Within ωB97M-V//ωB97X-D3(BJ), the gas-phase dissociation MoOCl(OMe)⁺ → MoO(OMe) + Cl⁺ (remark: not checked against measurements) is found to have a dissociation energy at 0 K of 9.03 eV.